| Crystal | Space group | Case | Theory | Remark | Result |
|---|---|---|---|---|---|
| Ta2NbFe9 | R-3m | neutral Ta vacancy, 36-atom cell, from the pure elements | DFT-r2SCAN | - | formation energy 3.4 eV |
| Au1 In4 Ir1 Sr2 (0 1 0) surface | No. 38 | 4.5 Å thick film | DFT-r2SCAN | doubtful | density of states within about 0.2 eV of the Fermi level 0.533 states/eV per atom |
| Cd6SSeTe4 | Cm | neutral Te vacancy (site 2 of 4), 24-atom cell, from the pure elements | PET-MAD-S 1.6+D3(BJ) (machine-learned potential) | - | formation energy 2.9 eV |
| Bi4 Sb2 Se1 Te8 | No. 156 | neutral bismuth vacancy (V_Bi) (site 2 of 4), 45-atom host supercell | vdW-DF-cx | doubtful: the moment doesn't fit the electron count, so bands are partly filled on this k-mesh | net spin moment of the cell 1.189 μB; largest spin moment on one atom 0.197 μB |
| MoCoNi2 | I4/mmm | (100) surface, 5.2 Å film | DFT-r2SCAN | - | work function 4.6 eV |
| Hf4 Mg1 Zn5 (1 1 0) surface | No. 123 | 9.1 Å thick film | optPBE-vdW | - | work function 4.3 eV |
| Br4 In1 O1 Ta1 | No. 5 | two-dimensional structure, 4-layer slab | DFT-PBEsol | - | ionization energy 6.2 eV |
| Ba1 Ge1 Pd1 Si2 | No. 107 | lead at the germanium position (Pb_Ge), 1/5 substitution | DFT-HSE06 | - | density of states within about 0.4 eV of the Fermi level 0.293 states/eV per atom |